DFT results

GFN1-xTB (tight binding) predicts that α-Sn [Fd-3m] has a K0 of 59 GPa. As measured, it has a bulk modulus of 42.5 GPa (semiconducting form).

LAK gives Ge1 O3 Zr1 [Pm-3m, cubic] (in the SnZrO3 lattice) a K0 of 144 GPa.

DFT (PBE) gives Mn1 Nb1 [Cmmm, orthorhombic] a K0 of 181 GPa.

PET-MAD-S 1.6 (machine-learned potential) predicts that ScInN2 [Pmmm] has a K0 of 199 GPa.

MACE-MPA-0+D3(BJ) (machine-learned potential) predicts that ordered BiSeI0.5Cl0.5 [Pmn21, orthorhombic] (remark: doubtful: it relaxed to a cell whose proportions differ from the given one's by over 8%) has a K0 of 22 GPa.

MACE-MPA-0 (machine-learned potential) gives Mg2CuZnO4 [P4/mmm] a K0 of 166 GPa.

PET-MAD-S 1.6 (machine-learned potential) gives ordered CdSnS0.5Se1.5 [R3m, rhombohedral] a K0 of 59 GPa.

PET-MAD-S 1.6 (machine-learned potential) predicts that Ca2Pb3Ga3 [P-4m2] has a K0 of 41 GPa.